Within transition-state theory on ωB97M-V//r2SCAN+rVV10, the reaction N-H* + Ru(tmm)(CO)3 → N-Ru(CO)3(tmm·H)* (Ru(tmm)(CO)3 = tricarbonyl(trimethylenemethane)ruthenium) at a full inhibitor layer of butylamine (bound by BuNH2 → C4H11N*; 1.7 per nm²) on amorphous Si3N4 with 4.3 NH2 and 4.3 NH per 100 Å² of surface (1.16 nm² cell, gas at 10 Pa) (remark: not checked against measurements; a higher saddle may lie on the way; an unconfirmed saddle; its edge-sharing tetrahedra may be unusually reactive; one patch of a glass that a learned potential made; the slab has a lower form; with estimated vibrations) is found to have a kB T² d ln k/dT for the reaction from the adsorbed state at 250 °C of 1.53 eV, a log10 of the rate constant from the adsorbed state in s⁻¹ at 250 °C of -2.4 and a log10 of the gross forward rate per site in s⁻¹ at 250 °C, not corrected for the reverse reaction of -8.6.
Within transition-state theory on optB88-vdW//r2SCAN+rVV10, the reaction O-[C3H9Si]* + Mo(NMe2)4 → O-Mo(NMe2)3* + [C3H9Si]NMe2 (Mo(NMe2)4 = tetrakis(dimethylamido)molybdenum) at a full inhibitor layer of (dimethylamino)trimethylsilane (bound by SiMe3(NMe2) + H* → SiC3H9* + C2H7N; 2.7 per nm²) on amorphous Al2O3 with 7.2×10¹⁴ OH/cm² (1.11 nm² cell, gas at 10 Pa) (remark: not checked against measurements; one patch of a glass that a learned potential made; the slab has a lower form; with estimated vibrations) is found to have a kB T² d ln k/dT for the reaction from the adsorbed state at 250 °C of 2.35 eV, a log10 of the rate constant from the adsorbed state in s⁻¹ at 250 °C of -13.2, a log10(k_rev/s⁻¹) at 250 °C of 9.5 and a log10 γ (γ = reaction probability per collision) at 250 °C of -23.9.
Within transition-state theory on HSE06-D3(BJ)//r2SCAN+rVV10, the reaction O-H* + Ru(EtCp)(dmpd) → O-Ru(EtCp)* + Hdmpd (Ru(EtCp)(dmpd) = (2,4-dimethylpentadienyl)(ethylcyclopentadienyl)ruthenium) at a full inhibitor layer of bis(dimethylamino)dimethylsilane (bound by SiMe2(NMe2)2 + H* → SiC4H12N* + C2H7N; 0.7 per nm²) on SiOCH model surface of methylated a-SiO2 (2.8 Si-CH3/nm², 1.4 OH/nm²) (1.45 nm² cell, gas at 10 Pa) (remark: not checked against measurements; from a constrained structure, not a true saddle; one patch of a glass that a learned potential made; the slab may have a lower form; the top may be a constrained point on the way into the layer; with estimated vibrations) is found to have a kB T² d ln k/dT for the reaction from the adsorbed state at 250 °C of 1.96 eV, a log10 of the rate constant from the adsorbed state in s⁻¹ at 250 °C of -5.1, a log10(k_rev/s⁻¹) at 250 °C of 5.8 and a log10 γ (γ = reaction probability per collision) at 250 °C of -17.2.
The reaction HfCl4 → HfCl3* + Cl* at a full inhibitor layer of butylphosphonic acid (bound by BuPO3H2 → PC4H10O3* + ½ H2; 5.4 per nm²), less one molecule per cell, on bare W(110) (1.48 nm² cell, gas at 10 Pa) was studied in transition-state theory on r2SCAN+rVV10 (remark: not checked against measurements; from a constrained structure, not a true saddle; the inhibitors move aside, over an unknown barrier; the reference layer relaxed to a lower form; the top may be a constrained point on the way into the layer; with estimated vibrations), where its kB T² d ln k/dT for the reaction from the adsorbed state at 250 °C equals 0.83 eV, its log10 of the prefactor of the reaction from the adsorbed state in s⁻¹ at 250 °C equals 12.1, its log10 of the rate constant from the adsorbed state in s⁻¹ at 250 °C equals 4.0, its log10(k_rev/s⁻¹) at 250 °C equals 2.4 and its log10 of the gross forward rate per site in s⁻¹ at 250 °C, not corrected for the reverse reaction equals -4.3.
Within transition-state theory on ωB97M-V//r2SCAN+rVV10, the reaction O-H* + HfI4 → O-HfI3* + HI on amorphous HfO2 with 6.7×10¹⁴ OH/cm² (1.19 nm² cell, gas at 10 Pa) (remark: r2SCAN+rVV10 missed its lab check on sticking probabilities; one patch of a glass that a learned potential made; with estimated vibrations) is found to have a kB T² d ln k/dT for the reaction from the adsorbed state at 250 °C of 0.85 eV, a log10 of the rate constant from the adsorbed state in s⁻¹ at 250 °C of 4.3, a log10(k_rev/s⁻¹) at 250 °C of 8.5 and a log10 γ (γ = reaction probability per collision) at 250 °C of 0.0.
The reaction [C2H2N3]H* + HfCl4 → [C2H2N3]HfCl3* + HCl at a full inhibitor layer of 1,2,4-triazole (bound by triazole → C2H3N3*; 3.8 per nm²) on bare Ru(0001) (1.57 nm² cell, gas at 10 Pa) was studied in transition-state theory on r2SCAN+rVV10 (remark: not checked against measurements; from a constrained structure, not a true saddle; the true top may be higher; with estimated vibrations), where its kB T² d ln k/dT for the reaction from the adsorbed state at 250 °C equals 1.71 eV, its log10 of the prefactor of the reaction from the adsorbed state in s⁻¹ at 250 °C equals 13.1, its log10 of the rate constant from the adsorbed state in s⁻¹ at 250 °C equals -3.3 and its log10 γ (γ = reaction probability per collision) at 250 °C equals 0.0.